crystal; system; theory; remark; core-level O 1s binding energy (from the Fermi level, calibrated to one measured line) [eV]
(111) face of TiN with a full O adlayer, one-third H-capped, occupying the positions of the missing next N layer; "surface O atom (bonded to 3 Ti, and to B of the adsorbate; level with the adsorbate-free surface's top heavy atom) beside intact adsorbed BF3, 1.08 nm⁻² coverage"; RPBE ΔSCF on r2SCAN+rVV10 geometries; "its lab check passed, but had no case like this; an idealized termination"; 531.30